DFT results

Formula  Space group  System  Method  Ionisation energy [eV]
C1 In2 S1(11-20) slab  R3m, rhombohedral  11.5 Å thick layer  PBE0  5.44
Mg1 O2 Zn1  -  thin film exposing the (001) face, thickness ≈ 11 Å  HSE06  5.50
Al1 As1 B1 Sb1(11-20) slab  R3m, rhombohedral  5.8 Å thick layer  RPBE  4.12
InN  F-43m  (110) surface, 8.9 Å film  AM05  5.16